DFT results

Calculations on Ca3NiGa3Si2 [P-62m] with r²SCAN yield a bare Drude plasma energy of 3.42 eV, a minimum unscreened plasma energy over polarizations of 2.83 eV, a lowest plasmon frequency of 13.78 eV, an α_s (opaque sample) of 45 %, a daylight transmission at 10 nm thickness of 19 % and a width of the hyperbolic region of 0.00 eV.
Calculations on tetragonal Ba2Au4Ga3Bi [#115] with r²SCAN yield a bare Drude plasma energy of 3.71 eV, a minimum unscreened plasma energy over polarizations of 2.43 eV, a lowest plasmon frequency of 10.84 eV, a localized surface plasmon resonance quality factor −ε_1/ε_2 at 633 nm of 0.44, an α_s (opaque sample) of 37 % and a daylight transmission at 10 nm thickness of 26 %.
Calculations on Sc6PtSb2 [P-62m] with r²SCAN yield a bare Drude plasma energy of 2.18 eV, a minimum unscreened plasma energy over polarizations of 1.49 eV, a lowest plasmon frequency of 14.49 eV, a localized surface plasmon resonance quality factor −ε_1/ε_2 at 633 nm of 0.00, an α_s (opaque sample) of 51 % and a daylight transmission at 10 nm thickness of 40 %.
Calculations on tetragonal Y5AuAl4 [#123] with r²SCAN yield a bare Drude plasma energy of 3.21 eV, a minimum unscreened plasma energy over polarizations of 2.11 eV, a lowest plasmon frequency of 13.21 eV, a localized surface plasmon resonance quality factor −ε_1/ε_2 at 633 nm of 0.10, an α_s (opaque sample) of 42 % and a daylight transmission at 10 nm thickness of 20 %.
With r²SCAN, we obtain for cubic MnNiPdGa [#216] a bare Drude plasma energy of 6.83 eV, a lowest plasmon frequency of 14.26 eV, a localized surface plasmon resonance quality factor −ε_1/ε_2 at 633 nm of 0.18, an α_s (opaque sample) of 38 %, a daylight transmission at 10 nm thickness of 35 % and an average interband ε₂ between 800 and 2500 nm of 9.2.
With r²SCAN, we obtain for monoclinic Pd8In2Bi [#12] a bare Drude plasma energy of 5.05 eV, a minimum unscreened plasma energy over polarizations of 4.77 eV, a localized surface plasmon resonance quality factor −ε_1/ε_2 at 633 nm of 0.41, an α_s (opaque sample) of 35 %, a daylight transmission at 10 nm thickness of 30 % and a width of the hyperbolic region of 0.00 eV.
With r²SCAN, we obtain for orthorhombic La2Mg4RhPt [#38] a bare Drude plasma energy of 3.26 eV, a minimum unscreened plasma energy over polarizations of 2.35 eV, a lowest plasmon frequency of 11.37 eV, a localized surface plasmon resonance quality factor −ε_1/ε_2 at 633 nm of 0.01, an α_s (opaque sample) of 41 % and a daylight transmission at 10 nm thickness of 24 %.
Calculations on hexagonal Ti3Ni2Ga3 [#189] with r²SCAN yield a bare Drude plasma energy of 2.93 eV, a minimum unscreened plasma energy over polarizations of 2.14 eV, a lowest plasmon frequency of 15.62 eV, an α_s (opaque sample) of 41 %, a daylight transmission at 10 nm thickness of 20 % and a width of the hyperbolic region of 0.00 eV.
With r2SCAN+rVV10, we obtain for tetragonal CaLa2Sb2 [#127] a bare Drude plasma energy of 1.52 eV, a minimum unscreened plasma energy over polarizations of 1.28 eV, a lowest plasmon frequency of 13.12 eV, an α_s (opaque sample) of 60 %, a daylight transmission at 10 nm thickness of 38 % and a width of the hyperbolic region of 0.00 eV.
With r²SCAN, we obtain for tetragonal Pd4Ag3Ga [#139] a bare Drude plasma energy of 5.21 eV, a minimum unscreened plasma energy over polarizations of 4.95 eV, a localized surface plasmon resonance quality factor −ε_1/ε_2 at 633 nm of 0.43, an α_s (opaque sample) of 34 %, a daylight transmission at 10 nm thickness of 28 % and a width of the hyperbolic region of 0.00 eV.
With r²SCAN, we obtain for Remeika phase La3Co4Sn13 a bare Drude plasma energy of 1.81 eV, a lowest plasmon frequency of 14.21 eV, an α_s (opaque sample) of 39 %, a daylight transmission at 10 nm thickness of 14 % and an average interband ε₂ between 800 and 2500 nm of 44.
With r²SCAN, we obtain for hexagonal Sc2Ni [#189] a bare Drude plasma energy of 2.48 eV, a minimum unscreened plasma energy over polarizations of 1.56 eV, a lowest plasmon frequency of 7.43 eV, an α_s (opaque sample) of 49 %, a daylight transmission at 10 nm thickness of 30 % and a width of the hyperbolic region of 0.00 eV.